Calculated properties

crystal & symmetry & system & functional & result \\
\hline
rock salt GaTe & No. 225 & +2.25% biaxial strain in the (001) plane & PET-MAD-S 1.6 (machine-learned potential) & E$_{strain}$ 7.588 meV/atom; mean in-plane stress (negative in compression) 2.030 GPa \\
ordered WSe$_{0.25}$Te$_{1.75}$ & No. 8 & - & rVV10 & lowest zone-center optical phonon frequency (negative if imaginary) 20.60 cm⁻¹ \\
ordered Cd$_{0.8}$Hg$_{0.2}$Se$_{0.2}$Te$_{0.8}$ & No. 160 & - & GGA-PBEsol & mean atomic volume 33.0 Å^3/atom \\
ordered Mg$_{0.4}$Hg$_{0.2}$Zn$_{0.4}$S & No. 160 & - & GGA-PBEsol & average electron effective mass 0.17 m0 \\